DFT results

F-terminated monoclinic HfO2(001) (7.6 bridging F/nm²), surface Hf atom (bonded to 4 O and 2 F, and to O of the adsorbate; 1.0 Å below the adsorbate-free surface's top heavy atom) beside intact adsorbed EtOH, areal coverage of 0.95 per square nanometer by r²SCAN ΔSCF on r²SCAN+rVV10 geometries (remark: its lab check passed, but had no case like this; one of several forms of this termination; the surface is metastable, as it has a lower form; less sure for a transition metal in a compound) -> ΔEB(Hf 4f7/2) relative to the substrate line 0.12 eV, initial-state part of BE(Hf 4f7/2) − BE(substrate Hf 4f7/2) -0.18 eV, ΔBE_final(Hf 4f7/2) vs. substrate peak 0.30 eV